Crystal & Theory & Remark & Result \\
\hline
one Ru atom on free-standing pristine monolayer 1H-MoS2, at 6% biaxial tension & r2SCAN+rVV10 & not checked against measurements; may not be converged; a trap on the path costs more to leave; assumes that the spin changes freely & cross-layer diffusion barrier starting at the landing site 0.40 eV \\
one Co atom on free-standing pristine monolayer GaS & HSE06+rVV10 on r2SCAN+rVV10 geometries & not checked against measurements; a trap on the path costs more to leave & cross-layer diffusion barrier starting at the landing site 0.38 eV \\
Bi adatom on a free-standing 1T-ZrS$_2$ monolayer with a nearest-neighbour S divacancy across the layer, one vacancy in the top and one in the bottom face & RPBE on r2SCAN+rVV10 geometries & not checked against measurements; may not be converged; the empty opening is metastable; leaving the opening costs more & cross-layer diffusion barrier starting at the landing site 1.79 eV \\
one W atom on free-standing graphene with a single C vacancy, at 6% biaxial tension & r2SCAN+rVV10 & not checked against measurements; leaving the opening costs more & cross-layer diffusion barrier starting at the landing site 1.49 eV \\
one Pb atom on free-standing monolayer h-BN with a six-atom hole (one ring) whose 6 rim atoms each carry one H & HSE06+rVV10 on r2SCAN+rVV10 geometries & not checked against measurements; assumes that the spin changes freely & cross-layer diffusion barrier starting at the landing site 1.34 eV \\
lone magnesium (Mg) atom on free-standing monolayer h-BN with a six-atom vacancy (one ring) singly H-terminated at each of 6 rim atoms & HSE06+rVV10 on r2SCAN+rVV10 geometries & not checked against measurements & cross-layer diffusion barrier starting at the landing site 2.07 eV \\
isolated Ni adatom on free-standing 1H-phase monolayer MoS$_2$ with one S vacancy in the top surface, strained biaxially by +6% (tensile) & HSE06+rVV10 on r2SCAN+rVV10 geometries & not checked against measurements; assumes that the spin changes freely; this method shows no barrier at that structure & activation energy for passing through the sheet from below, starting from the landing site -0.09 eV \\
isolated Mn atom on suspended single-layer h-BN with a V_B defect whose 3 nearest-neighbour atoms are replaced by O & HSE06+rVV10 on r2SCAN+rVV10 geometries & not checked against measurements; assumes that the spin changes freely & cross-layer diffusion barrier starting at the landing site 3.31 eV \\